Simulation summary

rev-vdW-DF2 run on N2H4* → NH2NH* + H* on Mo(110) precovered with 5.3 Cl/nm², 1.12 nm² cell (remark: the layer rearranges into a higher form than its reference, and a lower one may exist) finished: N-H distance in the transition state (breaking bond) = 1.42 Å, magnitude of the transition state's imaginary frequency (rigid slab) = 1321 cm-1, net Bader charge on the adsorbate in the transition state = -0.33 e, zero-point correction to the forward barrier = -0.22 eV
rev-vdW-DF2 run on reaction Hf(NH2)CpCl2* → HfCp(NH)Cl2* + H* on Hf/N-terminated HfN(100) (remark: the barrier may be too low, as DFT didn't follow the whole path) finished: N-H distance in the transition state (breaking bond) = 1.36 Å, magnitude of the transition state's imaginary frequency (rigid slab) = 1385 cm-1, net Bader charge on the adsorbate in the transition state = -1.09 e, zero-point correction to the forward barrier = -0.15 eV